Calculated properties

In$_2$La$_2$ZnMg (No. 67) | SCAN+rVV10 (remark: doubtful: it includes the strain energy of another functional's geometry) | total-energy difference E − E(ordered Immm) 16.77 meV/atom